## RhF6 adsorbed on the Rh(111) surface
rev-vdW-DF2 results
d(F_ads–Rh_surf), shortest: 2.06 Å
d_max(Rh-F) within the adsorbate: 2.02 Å